First-principles data

Compound & Case & Functional & Remark & Electron affinity from the bulk CBM, averaged over both surfaces [eV] \\
\hline
a free-standing (110) film of 4 cation layers cut from rutile (P42/mnm) TiO2 & 2×1 cell, with 4 H2O taken up on each face per 38 Å² cell & one-shot HSE06 on r2SCAN+rVV10 orbitals and geometries & not checked against measurements; some molecules are loosely bound and turn easily; sensitive to the arrangement of H; one-shot gaps come out too wide in this compound; the k-mesh can miss a band edge & 3.31 \\